Calculated properties

## LuAl3C3 [P63/mmc, No. 194], neutral lutetium vacancy (VLu), 56-atom cell, from the pure elements
r²SCAN+D3(BJ)-ATM results
remark: doubtful
formation enthalpy: 6.79 eV

## Ta2CoAl3 [R-3m, No. 166], neutral aluminum on the tantalum site (AlTa), 24-atom cell, from the pure elements
r²SCAN results
formation enthalpy: 1.02 eV